Computed values

1. BeCN2 [I-4m2]: LDA ε(0) 6